DFT results

We ran PBE+D3 on BaSnO2S (P4/mmm) (remark: doubtful) and found that its DOS within ~0.2 eV of EF is 0.145 states/eV per atom.
When AgAl2SbSn2 (P-6m2) (under 3 GPa pressure) is calculated with PBE (remark: doubtful), the DOS within ~0.2 eV of EF is 0.342 states/eV per atom.
We ran PW91 on Ge2TaZr (Pmm2) and found that its DOS within ~0.2 eV of EF is 0.493 states/eV per atom and its avg. Fermi velocity vF is 5.452 10⁵ m/s.
We ran SCAN on Pd2Si4TiZr (Pm) ((100) in-plane biaxial strain of -2%) and found that its DOS within ~0.2 eV of EF is 0.287 states/eV per atom.
We ran PBEsol on B2 NbRu and found that its DOS within ~0.2 eV of EF is 1.542 states/eV per atom and its avg. Fermi velocity vF is 3.426 10⁵ m/s.
When TaSSe (P-6m2) is calculated with LDA, the DOS within ~0.2 eV of EF is 0.804 states/eV per atom.
When Ni3Sn4 (C2/m) (-1% uniaxial strain along [010]) is calculated with LDA, the DOS within ~0.2 eV of EF is 0.443 states/eV per atom.
We ran rev-vdW-DF2 on HfMoS2Te2 (P3m1) (-1.6% biaxial strain in the (0001) plane) and found that its DOS within ~0.2 eV of EF is 0.440 states/eV per atom, its strain energy Es is 5.570 meV atom⁻¹ and its mean biaxial stress (tension positive) is -2.134 GPa.